Simulation summary

| Crystal | System | Functional | Remark | Result |
|---|---|---|---|---|
| amorphous In-Ga-Zn oxide (In:Ga:Zn = 3:1:1) | O atom (bonded to 3 In and 1 Ga; 3.66 Å from the defect) (the higher in coupling of 2 such) at an O vacancy (charge +2; the missing O was bonded to 4 In; nearest metals In at 2.2 Å, In at 2.6 Å, In at 2.7 Å, In at 3.1 Å and In at 3.6 Å) | r2SCAN | such values missed their lab check; a learned potential made the glass | ¹⁷O quadrupolar coupling constant C_Q 2.34 MHz; EFG asymmetry parameter η 0.55 |
| Sb substituting for Si at the coincidence interface of Si-terminated NiSi2(111) with Ta-terminated WC-type TaN(0001) | one solute atom per 0.88 nm², matched at 7:12 surface cells, rotated by 10.9°, TaN strained by -1% and -1% | PBEsol | the same calculation in r2SCAN missed its lab check; an idealized interface, with no sites tried inside the TaN; the conductor would break within itself first | Δ(2γ_int) per solute atom in the Rice-Wang model, solute on the TaN fracture surface (negative = embrittling) -1.95 eV |
| cubic yttrium(III) oxide | defect pair of an O vacancy and a Ge-for-Y substitution, global-minimum configuration found for each charge state | DD-r²SCAN | not checked against measurements | P_min (q = -1, EF at VBM), lowest principal value of the elastic dipole tensor Pij (P > 0 for expansion) -2.9 eV; median eigenvalue of Pij for q = -1 and EF = Ev (positive = lattice expansion) -0.7 eV; largest elastic dipole eigenvalue at charge -1, Fermi energy at the valence-band maximum (positive if the lattice expands) 9.6 eV |
| non-crystalline In-Ga oxide of metal composition In:Ga = 1:1 | O atom (neighbours Ga at 1.86 Å (which has 4 O), In at 2.20 Å (6 O), In at 2.30 Å (3 O), In at 2.56 Å (6 O); 5.27 Å from the defect) at an O vacancy holding one H (charge 0; as H on metal; the missing O was bonded to 3 In and 1 Ga; nearest metals Ga at 2.1 Å, In at 2.5 Å, In at 2.7 Å, In at 3.2 Å and In at 3.2 Å) | r2SCAN | not checked against measurements; a learned potential made the glass; this form is never the stable one in HSE06 | A_iso(¹⁷O) -44.0 MHz; smallest-magnitude principal value of the ¹⁷O hyperfine tensor -34.2 MHz; ¹⁷O HFC tensor principal value of intermediate magnitude -34.3 MHz; principal value of A(¹⁷O) with the largest magnitude -63.4 MHz |